{"compound": "Li₄AgTiSi₂O₉", "space_group": "P4mm, No. 99", "method": "HSE06", "volume [Å³ per atom]": 11}
{"compound": "NaNd₂Ir₃O₁₁", "space_group": "Pn3̄, No. 201", "method": "r2SCAN", "bulk modulus [GPa]": 137}
{"compound": "Rb10MnGa9O20(OH)4", "space_group": "P1", "method": "r2SCAN+rVV10", "bulk modulus [GPa]": 42}
{"compound": "TiTaO₄", "space_group": "I4₁/a, No. 88", "method": "r2SCAN+U", "net moment [μB per atom]": 0.0}
{"compound": "YMo₃O₆", "space_group": "C2/m, No. 12", "method": "r2SCAN", "density [g/cm³]": 6.58, "energy above competing phases [meV/atom]": 175, "cohesive energy [eV/atom]": 6.06, "states at Fermi level [per eV per atom]": 0.38}
{"compound": "SrFe₂O₅", "space_group": "Cmmm, No. 65", "method": "r2SCAN+U", "volume [Å³ per atom]": 11}
{"compound": "Cs₂LaF₅", "space_group": "Cmcm, No. 63", "method": "PBE0", "energy for water vapour to drive off HF [eV per HF]": 0.95}
{"compound": "LBO (LiB3O5)", "space_group": "Pna21", "method": "DD-RSH-CAM", "theoretical band gap [eV]": 11.1, "lab value": "band gap = 7.75 eV (298 K, direct)"}
{"compound": "LiWSbO6", "space_group": "Pbcn", "method": "r2SCAN", "net moment [μB per atom]": 0.0}
{"compound": "YPaZr₂O₈", "space_group": "I4̄, No. 82", "method": "r2SCAN", "density [g/cm³]": 7.14, "energy above competing phases [meV/atom]": 38, "cohesive energy [eV/atom]": 7.56}
{"compound": "chromium monoarsenide", "space_group": "P4/nmm, No. 129", "method": "r2SCAN", "density [g/cm³]": 6.30, "energy above competing phases [meV/atom]": 118, "cohesive energy [eV/atom]": 3.46, "states at Fermi level [per eV per atom]": 0.31, "lab value": "CrAs (B31 (MnP type), Pnma): density = 6.81 g/cm³"}
{"compound": "Zn₂ZrGeN₄", "space_group": "Pmn2₁, No. 31", "method": "r2SCAN", "energy of formation [eV per atom]": -0.7}
{"compound": "Sr₃MoTe₅", "space_group": "Pma2, No. 28", "method": "r2SCAN", "density [g/cm³]": 5.31, "energy above competing phases [meV/atom]": 62, "cohesive energy [eV/atom]": 3.88}
{"compound": "Nd₅Co₇BH₉", "space_group": "P4/nmm, No. 129", "method": "r2SCAN", "remark": "4f moments left out; the magnetic order is undecided", "largest atomic moment [μB]": 2.13, "magnetisation [T]": 0.52, "size of the spin polarisation at Fermi level [%]": 40, "lead of parallel spins over the best other order [meV per magnetic atom]": 0.0}
{"compound": "FeZrO₄", "space_group": "I4₁/a, No. 88", "method": "r2SCAN+U", "density [g/cm³]": 5.43, "energy above competing phases [meV/atom]": 162}
{"compound": "MgAl2S4", "space_group": "Pna21", "method": "r2SCAN", "energy of formation [eV per atom]": -1.4}